At the r2SCAN level, Mo2SbSe2 (P21/m) shows an interband part of Im ε(ω) at a photon energy of 0.5 eV of 13, an interband part of Im ε(ω) at a photon energy of 0.75 eV of 12, an interband part of Im ε(ω) at a photon energy of 1 eV of 11, an interband part of Im ε(ω) at a photon energy of 1.25 eV of 9.8, an interband part of Im ε(ω) at a photon energy of 1.5 eV of 9.4 and an interband part of Im ε(ω) at a photon energy of 2 eV of 11.
At the r2SCAN level, Y2IrZn (P21/m) shows an interband part of Im ε(ω) at a photon energy of 0.5 eV of 82, an interband part of Im ε(ω) at a photon energy of 0.75 eV of 50, an interband part of Im ε(ω) at a photon energy of 1 eV of 36, an interband part of Im ε(ω) at a photon energy of 1.25 eV of 27, an interband part of Im ε(ω) at a photon energy of 1.5 eV of 19 and an interband part of Im ε(ω) at a photon energy of 2 eV of 13.
According to r2SCAN, ordered Sc3SbTe1.5Se0.5 (C2/m) has an interband part of Im ε(ω) at a photon energy of 3 eV of 8.2 and an interband part of Im ε(ω) at a photon energy of 5 eV of 7.6.
According to r2SCAN, LaPdZn11 (C2/m) has an interband part of Im ε(ω) at a photon energy of 0.5 eV of 114, an interband part of Im ε(ω) at a photon energy of 0.75 eV of 64, an interband part of Im ε(ω) at a photon energy of 1 eV of 46, an interband part of Im ε(ω) at a photon energy of 1.25 eV of 37, an interband part of Im ε(ω) at a photon energy of 1.5 eV of 29 and an interband part of Im ε(ω) at a photon energy of 2 eV of 26.
At the r2SCAN level, SrIn3Ga (I4mm) shows an interband part of Im ε(ω) at a photon energy of 3 eV of 16 and an interband part of Im ε(ω) at a photon energy of 5 eV of 3.9.
According to r2SCAN, YMgPt4Si2 (Amm2) has an interband part of Im ε(ω) at a photon energy of 0.5 eV of 39, an interband part of Im ε(ω) at a photon energy of 0.75 eV of 27, an interband part of Im ε(ω) at a photon energy of 1 eV of 18, an interband part of Im ε(ω) at a photon energy of 1.25 eV of 19, an interband part of Im ε(ω) at a photon energy of 1.5 eV of 22 and an interband part of Im ε(ω) at a photon energy of 2 eV of 16.
At the r2SCAN level, Sr3PtIn (C2/m) shows an interband part of Im ε(ω) at a photon energy of 3 eV of 5.2 and an interband part of Im ε(ω) at a photon energy of 5 eV of 3.6.
At the r2SCAN level, SrNiSn (C2/m) shows an interband part of Im ε(ω) at a photon energy of 0.5 eV of 40, an interband part of Im ε(ω) at a photon energy of 0.75 eV of 35, an interband part of Im ε(ω) at a photon energy of 1 eV of 25, an interband part of Im ε(ω) at a photon energy of 1.25 eV of 18, an interband part of Im ε(ω) at a photon energy of 1.5 eV of 16 and an interband part of Im ε(ω) at a photon energy of 2 eV of 12.
At the r2SCAN level, Y4IrZn3 (P4/mmm) shows an interband part of Im ε(ω) at a photon energy of 3 eV of 12 and an interband part of Im ε(ω) at a photon energy of 5 eV of 8.1.
At the r2SCAN level, CaMgPtIn (Cmc21) shows an interband part of Im ε(ω) at a photon energy of 3 eV of 11 and an interband part of Im ε(ω) at a photon energy of 5 eV of 3.6.
According to r2SCAN+rVV10, CsTl5Bi2 (Immm) has an interband part of Im ε(ω) at a photon energy of 0.5 eV of 18, an interband part of Im ε(ω) at a photon energy of 0.75 eV of 28, an interband part of Im ε(ω) at a photon energy of 1 eV of 30, an interband part of Im ε(ω) at a photon energy of 1.25 eV of 23, an interband part of Im ε(ω) at a photon energy of 1.5 eV of 23 and an interband part of Im ε(ω) at a photon energy of 2 eV of 21.
At the r2SCAN level, Ag4Au4Al (I4/mmm) shows an interband part of Im ε(ω) at a photon energy of 3 eV of 4.5 and an interband part of Im ε(ω) at a photon energy of 5 eV of 4.5.